DFT results

interstitial H in amorphous InGaZnO4, charge -1, as a hydroxyl whose O is bonded to In at 2.24 Å, In at 2.28 Å, In at 2.40 Å, with the next O 2.13 Å from H by r2SCAN (remark: a learned potential made the glass; this method's wavenumbers just missed their lab check) -> harmonic O-H stretch wavenumber 3599 cm-1, O-H bond length 0.973 Å, Bader charge of H 0.58 e
interstitial H in amorphous Ga-Zn oxide (Ga:Zn = 1:1), charge -1, as a hydroxyl whose O is bonded to Zn at 1.99 Å, Zn at 2.01 Å, Zn at 2.04 Å, with the next O 1.54 Å from H by r2SCAN (remark: a learned potential made the glass; this method's wavenumbers just missed their lab check) -> harmonic O-H stretch wavenumber 2531 cm-1, O-H bond length 1.028 Å, Bader charge of H 0.61 e
interstitial H in amorphous In-Ga-Zn oxide (In:Ga:Zn = 3:2:1), charge +1, as a hydroxyl whose O is bonded to Ga at 2.04 Å, In at 2.22 Å, In at 2.41 Å, with the next O 2.48 Å from H by r2SCAN (remark: a learned potential made the glass; this method's wavenumbers just missed their lab check) -> harmonic O-H stretch wavenumber 3632 cm-1, O-H bond length 0.972 Å, Bader charge of H 0.58 e
interstitial H in amorphous In-Zn-O with an In/Zn atomic ratio of 2/1, H in a hydroxyl, charge state q = +1, hydroxyl O attached to Zn at 1.91 Å and to In at 2.30 Å, next O 1.81 Å from this H by r2SCAN (remark: a learned potential made the glass; this method's wavenumbers just missed their lab check) -> harmonic O-H stretch wavenumber 3458 cm-1, O-H bond length 0.976 Å, Bader charge of H 0.58 e
a-In-Ga-Zn-O (In:Ga:Zn = 5:1:6) containing an H_i defect, H in a hydroxyl, charge state q = -1, hydroxyl O attached to Zn at 2.09 Å and to In at 2.13 Å, next O 1.64 Å from this H by r2SCAN (remark: a learned potential made the glass; this method's wavenumbers just missed their lab check) -> harmonic O-H stretch wavenumber 3367 cm-1, O-H bond length 0.978 Å, Bader charge of H 0.59 e